Simulation summary

With LDA on r2SCAN+rVV10 geometries, we obtain for a shorted capacitor of polar (Pca21) Hf0.5Zr0.5O2 (001) between O-ended RuO2(100) electrodes (8 cation planes thick, ordered alloy, rutile RuO2 strained to fit the film, abrupt single-domain model, polarization counted from cubic fluorite, with 1/2 N added for each outermost cation at its top interface, at the bottom electrode) (remark: the same calculation in r2SCAN+rVV10 missed its lab check; sensitive to spin; includes any change in the interface's bonding) a ΔΦ_B for electrons (P away from electrode − P toward electrode) of 1.50 eV.
Calculations on an oxygen substitutional on nitrogen adjacent to a carbon substitutional on nitrogen in cubic BN [F-43m] (charge +1, spin 1/2, about C1 symmetry, nucleus: C with 4 B at 1.53 to 1.72 Å, part of the defect and with the most spin) with hybrid DFT (HSE06) yield a smallest-magnitude principal value of the ¹³C hyperfine tensor of -31.1 MHz, an A(¹³C) principal value (second largest in magnitude) of -31.3 MHz, a ¹³C hyperfine tensor eigenvalue with the largest absolute value of 95.1 MHz and a core-polarization contribution to the ¹³C isotropic hyperfine coupling constant of -46.4 MHz.